Computed values

## In3Ga3P4As2 (C222), 2 + 2 superlattice
r2SCAN results
hole effective mass (harmonic mean over directions): 0.175 m_0

## cadmium silicon phosphide chalcopyrite
LMBJ results
hole effective mass (harmonic mean over directions): 0.398 m_0
observed: hole mass 0.7 m_e (chalcopyrite)

## Ti2Ru3BiSb (R3m), 2 + 2 superlattice
MVS results
hole effective mass (harmonic mean over directions): 0.585 m_0

## Pt2SnGeO2 (Pc), 1 + 1 superlattice
r2SCAN results
remark: doubtful
hole effective mass (harmonic mean over directions): 0.950 m_0

## ordered Ba0.5Sr0.5SnN2 (I-4), 1 + 1 superlattice
r2SCAN results
hole effective mass (harmonic mean over directions): 1.106 m_0

## magnesium titanate (Cmcm)
r2SCAN results
hole effective mass (harmonic mean over directions): 0.791 m_0

## KAu2P (I-42d)
r2SCAN results
hole effective mass (harmonic mean over directions): 0.311 m_0

## LiCuSiS3 (P1), 1 + 1 superlattice
TASK results
remark: doubtful
hole effective mass (harmonic mean over directions): 0.923 m_0

## delafossite AgScO2
r2SCAN results
hole effective mass (harmonic mean over directions): 0.723 m_0

## HfFeZn4 (F-43m)
PBEsol results
hole effective mass (harmonic mean over directions): 0.341 m_0
Voigt–Reuss–Hill shear modulus: 80.21 GPa
VRH-averaged elastic modulus E: 203.7 GPa
single-crystal elastic constant C11: 260.5 GPa
single-crystal elastic constant C12: 90.78 GPa
single-crystal elastic constant C44: 77.25 GPa

## CuAgP2N4 (P2221), 2 + 2 superlattice
TASK results
remark: doubtful
hole effective mass (harmonic mean over directions): 3.807 m_0

## Mg2Hg4S4TeSe (Cm)
HSE06 results
hole effective mass (harmonic mean over directions): 0.290 m_0

## AgCuGa2Se2Te2 (C2)
r2SCAN results
hole effective mass (harmonic mean over directions): 0.184 m_0

## RbKAuP (Ama2)
PBEsol+D3(BJ) results
remark: doubtful
hole effective mass (harmonic mean over directions): 1.493 m_0

## ordered Na0.5Li0.5BC (P-3m1), 1 + 1 superlattice
r2SCAN results
remark: doubtful
hole effective mass (harmonic mean over directions): 0.552 m_0

## ordered Cd0.5Hg0.5Se0.25Te0.75 (P3m1), 2 + 2 superlattice
AK13 results
hole effective mass (harmonic mean over directions): 0.204 m_0

## ordered CaPb2Te1.5Se1.5 (Pmmn), 2 + 2 superlattice
PBEsol results
hole effective mass (harmonic mean over directions): 0.173 m_0

## cesium dichlorobromide (R-3m)
PBEsol results
hole effective mass (harmonic mean over directions): 1.970 m_0

## CsRbCaMgSb2 (Pmm2), 1 + 1 superlattice
PBEsol results
hole effective mass (harmonic mean over directions): 0.785 m_0
Voigt–Reuss–Hill shear modulus: 10.90 GPa
VRH-averaged elastic modulus E: 27.66 GPa
highest Gamma-point phonon wavenumber of the calculated cell: 216.3 cm⁻¹
ν_VRH: 0.269
vL (polycrystal): 2.980 km s⁻¹

## ZnGa2Se2S2 (P-42m), 2 + 2 superlattice
HSE06 results
remark: doubtful
hole effective mass (harmonic mean over directions): 0.812 m_0

## Ba2OTe (P4/nmm)
r2SCAN results
hole effective mass (harmonic mean over directions): 0.761 m_0

## chalcopyrite MgSiSb2
LDA results
hole effective mass (harmonic mean over directions): 0.148 m_0

## BaSr2TeS2 (Cc)
r2SCAN results
hole effective mass (harmonic mean over directions): 0.557 m_0

## Sr2MgZnP2F2 (P-4m2), 1 + 1 superlattice
r2SCAN results
remark: doubtful
hole effective mass (harmonic mean over directions): 0.537 m_0